DFT results

Se1 Te1 V3 (space group No. 63) by r2SCAN+D3(BJ) → mean nearest-neighbour (NN) distance of selenium for a coordination number of 5 2.534 Å